Simulation summary

## amorphous indium zinc oxide with an atomic In:Zn ratio of 2:1, O atom (bonded to 4 In at 2.11 to 2.32 Å), no defects, quench #6
r²SCAN results
remark: such values missed their lab check; a learned potential made the glass
quadrupole coupling C_Q of ¹⁷O: 2.75 MHz
field-gradient asymmetry η: 0.77

## amorphous indium gallium oxide with an atomic In:Ga ratio of 2:1, O atom (bonded to 3 In and 1 Ga; 3.92 Å from the defect) at interstitial H (charge -1; as a hydroxyl; nearest metals Ga at 2.5 Å, In at 2.6 Å, In at 2.7 Å, Ga at 2.8 Å and In at 3.5 Å)
r²SCAN results
remark: such values missed their lab check; a learned potential made the glass; it may ionize in a larger cell; metals trap two of the electrons, and in HSE06 such forms are almost never as stable as charge +1
quadrupole coupling C_Q of ¹⁷O: -2.23 MHz
field-gradient asymmetry η: 0.82